Simulation summary

When Au3AgIn3Sb2 (C222_1) is calculated with r2SCAN, the ΔH_f is -0.13 eV atom⁻¹.
We ran r2SCAN on MoRu4Al3 (Cmmm) (ordered, space group Cmmm, 42% unlike pairs) and found that its N(E) within ~0.4 eV of E_F is 0.331 states/eV per atom and its energy difference ΔE with respect to the I4/mmm ordered configuration is 1.761 meV atom⁻¹.
We ran TASK on VCo6Ge (P4/mmm) (-0.5% biaxial strain in the (001) plane) (remark: doubtful) and found that its N(E) within ~0.2 eV of E_F is 1.076 states/eV per atom, its DOS spin polarization near E_F is -65.61 % and its largest local spin magnetic moment μ_spin is 1.756 Bohr magnetons.
When TaW5Mo (Fmm2) is calculated with MACE-MPA-0 (machine-learned potential), the min. optical phonon freq. at Γ (imag. as negative) is 52.47 cm-1.
When Ti12Cu3Ni (I4/mmm) is calculated with HSE12s, the mean atomic volume is 15.6 Å³/atom.
We ran rVV10 on C8H6ClN (P-1) and found that its ΔH_f is -0.08 eV atom⁻¹.
We ran r2SCAN on ZrTa4Mo (Amm2) (biaxially strained by +3% in the (010) plane) and found that its N(E) within ~0.2 eV of E_F is 1.168 states/eV per atom, its strain energy is 17.52 meV atom⁻¹ and its average in-plane stress (tensile positive) is 4.787 GPa.
When TiRuCoAl (Pmmm) is calculated with HSEsol (remark: without LO-TO splitting), the highest-frequency Γ mode without LO–TO splitting is 411 cm-1.